Simulation summary

gaseous CoCl2(NH2) (name: amidodichlorocobalt) was studied in ωB97M-V//ωB97X-D3(BJ), where its Co 3d contribution to the hole orbital after ionisation without geometry relaxation equals 89 %, its Co 4s contribution to the hole orbital after ionisation without geometry relaxation equals 6 %, its Cl 3p contribution to the hole orbital after ionisation without geometry relaxation equals 5 % and its root-mean-square orbital radius r_rms of the electron removed by vertical ionization equals 0.9 Å.
gaseous Co(CO)(NO)(NCMe) (name: (acetonitrile)(carbonyl)(nitrosyl)cobalt) was studied in ωB97M-V//ωB97X-D3(BJ) (remark: spin-contaminated), where its Co 3d contribution to the hole orbital after ionisation without geometry relaxation equals 88 %, its Co 4s contribution to the hole orbital after ionisation without geometry relaxation equals 7 % and its root-mean-square orbital radius r_rms of the electron removed by vertical ionization equals 1.0 Å.
Within ωB97M-V//ωB97X-D3(BJ), gaseous CoI2 (name: cobalt diiodide) is found to have a Co 3d contribution to the hole orbital after ionisation without geometry relaxation of 84 %, a Co 4s contribution to the hole orbital after ionisation without geometry relaxation of 13 % and a root-mean-square orbital radius r_rms of the electron removed by vertical ionization of 0.9 Å.
Within ωB97M-V//ωB97X-D3(BJ), gaseous Co(OH) (name: hydroxocobalt) (remark: spin-contaminated; not a one-electron transition, so may not be a spectrum's first strong band) is found to have a Co 3d contribution to the hole orbital after ionisation without geometry relaxation of 93 %, an O 2p contribution to the hole orbital after ionisation without geometry relaxation of 6 % and a root-mean-square orbital radius r_rms of the electron removed by vertical ionization of 0.8 Å.
Within ωB97M-V//ωB97X-D3(BJ), gaseous CoF2(NH2) (name: amidodifluorocobalt) is found to have a Co 3d contribution to the hole orbital after ionisation without geometry relaxation of 87 %, a Co 4s contribution to the hole orbital after ionisation without geometry relaxation of 8 %, a F 2p contribution to the hole orbital after ionisation without geometry relaxation of 4 % and a root-mean-square orbital radius r_rms of the electron removed by vertical ionization of 0.8 Å.
Within ωB97M-V//ωB97X-D3(BJ), gaseous CoCl2(NHMe2) (name: dichloro(dimethylamine)cobalt) is found to have a Co 3d contribution to the hole orbital after ionisation without geometry relaxation of 82 %, a Cl 3p contribution to the hole orbital after ionisation without geometry relaxation of 13 %, a Co 4s contribution to the hole orbital after ionisation without geometry relaxation of 4 % and a root-mean-square orbital radius r_rms of the electron removed by vertical ionization of 1.1 Å.
Within ωB97M-V//ωB97X-D3(BJ), gaseous CoFCl (name: chlorofluorocobalt) is found to have a Co 3d contribution to the hole orbital after ionisation without geometry relaxation of 78 %, a Cl 3p contribution to the hole orbital after ionisation without geometry relaxation of 18 %, a F 2p contribution to the hole orbital after ionisation without geometry relaxation of 4 % and a root-mean-square orbital radius r_rms of the electron removed by vertical ionization of 1.2 Å.
Within ωB97M-V//ωB97X-D3(BJ), gaseous Co(CO)2(NO)(CNMe) (name: dicarbonyl(methyl isocyanide)(nitrosyl)cobalt) (remark: spin-contaminated) is found to have a Co 3d contribution to the hole orbital after ionisation without geometry relaxation of 76 %, a C 2s contribution to the hole orbital after ionisation without geometry relaxation of 6 %, a C 2p contribution to the hole orbital after ionisation without geometry relaxation of 6 %, a N 2p contribution to the hole orbital after ionisation without geometry relaxation of 5 %, an O 2p contribution to the hole orbital after ionisation without geometry relaxation of 4 % and a root-mean-square orbital radius r_rms of the electron removed by vertical ionization of 1.2 Å.